| Compound | Space group | System | Theory | Remark | Result |
|---|---|---|---|---|---|
| the gas-phase reaction Rh(allyl)(CO)2 → Rh(allyl)(CO) + CO | - | - | ωB97M(2)//PBE0-D3(BJ) | not checked against measurements | BDE at 298 K 194.1 kJ/mol |
| sinoite (Si$_2$ON$_2$) | - | Cr interstitial (Cr$_{i}$) | DD-RSH-CAM | a lower state may be missing; this method missed its lab check on levels | full width at half maximum of the emission band at 300 K for electron capture at charge +2 0.82 eV |
| clean Co(0001) | - | surface Co atom (bonded to 9 Co, and to Cl of the adsorbate; 0.1 Å above the adsorbate-free surface's top heavy atom; one of 7 alike) beside the adsorbed product of the step MoCl4* → MoCl3* + Cl* (earlier: MoCl5 dissociates at its bond to Cl), adsorbate coverage of 1.19 per nm² | r2SCAN on r2SCAN+rVV10 geometries | the product may have lower forms | Bader atomic charge q(Co) in the electronic ground state 0.13 e; Bader charge on Co in the core-hole state, including the charge of the hole 0.01 e; Co local magnetic moment (spin part, ground state) 1.85 Bohr magnetons; spin magnetic moment localised on the cobalt site with the core-level vacancy present 0.52 Bohr magnetons; spread of the Co 2p3/2 initial-state shifts across like atoms (highest minus lowest) 0.06 eV |
| amorphous Al2O3 with 7.2 OH per nm² | - | C atom (bonded to 3 H and C; C-C 1.49 Å) of intact adsorbed acetone, coverage 0.90 per nm² | r2SCAN ΔSCF on r2SCAN+rVV10 geometries | not checked against measurements; one small patch, and a learned potential made the glass; the surface is metastable, as it has a lower form | core-level C 1s binding-energy shift (relative to C bonded to 3 H and C in gaseous acetone) 0.46 eV; initial-state part of the C 1s shift (relative to C bonded to 3 H and C in gaseous acetone) 1.23 eV; final-state (screening) part of the C 1s shift (relative to C bonded to 3 H and C in gaseous acetone) -0.77 eV |
| gaseous Co(OH) | - | name: hydroxocobalt | ωB97X-D3(BJ) | - | Co Hirshfeld charge 0.28 e; hydroxo ligand Hirshfeld charge q(OH) -0.28 e; Co Hirshfeld spin population 1.91; integrated spin density on the OH ligand (Hirshfeld partitioning) 0.09 |
| amorphous InGaZnO_x (In/Ga/Zn molar ratio 10/1/1) | - | O atom (neighbours Ga at 1.88 Å (which has 4 O), In at 2.19 Å (6 O), In at 2.21 Å (5 O), In at 2.43 Å (5 O); 3.59 Å from the defect) at interstitial H (charge -1; as H on metal; nearest metals In at 1.9 Å, In at 2.2 Å, In at 2.5 Å, In at 3.4 Å and In at 3.6 Å) | r2SCAN | not checked against measurements; a learned potential made the glass; usually not the lowest form at this charge; includes a lasting rearrangement of the glass; without the cell's charged background, about 0.2 eV higher per unit of positive charge; with the core hole its sign may differ | O 1s binding energy shift without final-state effects, relative to the O average in the defect-free film -0.12 eV; O 1s BE shift (initial state only, same atom, defective minus pristine) -0.55 eV |
| a free-standing (100) film of 8 cation layers cut from anatase (I41/amd) TiO2 | - | 2×1 cell, with 2 × (O replaced by 2 F) on each face per 72 Å² cell | LDA on r2SCAN+rVV10 geometries | not checked against measurements | surface energy σ (mean of both faces, relative to the crystal and free HF and H2O at 0 K) 0.15 J/m²; oxygen-to-fluorine substitution energy of the bare film per O replaced by 2 F (reactant HF, byproduct H$_2$O, negative if favorable) -1.703 eV; abs(E$_{vac}$(top face) − E$_{vac}$(bottom face)) 0.00 eV |
| aqueous species Mg(H$_3$SiO$_4$)(H$_2$O)$_5$⁺ | - | octahedral, singlet, ligand bound by 1 O, protonated at O ×3; ligand, in any protonation state: silicate | ωB97M-V/SMD//B3LYP-D4 with 12 explicit outer waters | - | total charge on the outer waters from IAO population analysis 0.34 e |
| monoclinic HfO2 | P21/c | Si on Hf's site next to interstitial O, charge -2, at a 3-fold site of O, C1 symmetry, local vibrational mode: the highest of 3, mainly a stretch of O-Si | r2SCAN | - | squared amplitude of the normalised mass-weighted eigenvector on one O atom at a distance of 1.64 Å from the defect Si 0.66; mode kinetic energy fraction on the defect Si 0.15; squared amplitude of the normalised mass-weighted eigenvector on one O atom at a distance of 1.67 Å from the defect Si 0.15 |
| (0001)-oriented SiC (4H polytype) with one hydrogen atom bonded to each uppermost silicon atom | - | band of the bend of SiH bonded to three C (10 modes per cell) at the reacting site before the step Si-H* + MoO2Cl2 → Si-MoO2Cl* + HCl, A$_{cell}$ = 1.0 nm² | r2SCAN+rVV10 | not checked against measurements | infrared intensity I$_⊥$ (per cell, field perpendicular to the surface plane) 0.0 km/mol |
| gas-phase dissociative ionization e⁻ + MeSO3H → CH2SO2OH⁺ (as loosely held pieces) + H + 2 e⁻ | - | parent molecule: methanesulfonic acid | B2GP-PLYP-D3(BJ)//ωB97X-D3(BJ) | not checked against measurements; DFT may falsely share the charge between the ion's pieces | E$_{th}$ (thermochemical, 0 K) 11.05 eV |
| elementary step SiBr$_2$I* + * → SiBrI* + Br* on Mo$_5$Si$_3$(110) with Si termination | - | - | r2SCAN+rVV10//rev-vdW-DF2 | not checked against measurements | reaction energy at infinite separation of the adsorbed species -1.10 eV |
| host Hf-O bond close to the interface of an amorphous HfO$_2$ film on amorphous SiO$_2$ | - | 2.1 Å into the amorphous HfO2 from interface 1, total charge 0, reaction: among the atoms of Hf-O + NH3, a step that breaks Hf-O, Hf-O, Hf-O, Hf-O, Hf-O, Hf-O, Hf-O and N-H and forms Hf-O, Hf-N, Hf-O and O-H | r2SCAN | one path at one site in one model; an end point may not be fully relaxed; not checked against measurements | initial-state energy relative to the isolated neutral site and gas-phase NH$_3$ -0.36 eV; relative energy of the final state (zero: separated neutral site and NH$_3$ gas molecule) 2.13 eV |
| reaction Mo(PhEt)* + O* → Mo* + cyclo[C(CH2CH3)CHCH(O)CHCHCH]* on Mo(111) | - | PhEt: ethylbenzene | rev-vdW-DF2 | the saddle is only one stage's, and another may be higher; DFT didn't follow the whole path; an earlier saddle may be higher | molybdenum-carbon distance in the activated complex (bond being broken) 2.64 Å; C-O bond length in the transition state (forming bond) 1.87 Å; TS imaginary mode frequency with a frozen slab (absolute value) 433 cm⁻¹; net Bader charge of the adsorbate at the transition state -1.72 e; ZPE difference between transition state and initial state -0.14 eV |
| gas-phase dissociative ionization e⁻ + MoOCl(OMe) → MoCl(OMe)⁺ + O + 2 e⁻ | - | - | r2SCAN-D4//ωB97X-D3(BJ) | not checked against measurements | E$_{th}$ (thermochemical, 0 K) 14.14 eV |
| rock-salt Al$_{0.75}$Sc$_{0.25}$N with 12.5% Zr substitution and 4.17% compensating cation vacancies (both per cation site) | - | stress-free, Al$_{28}$Sc$_{12}$Zr$_6$N$_{48}$ SQS supercell, one configuration | r2SCAN+rVV10 | - | effective coordination number of N 5.4; mean bond length around N 2.105 Å |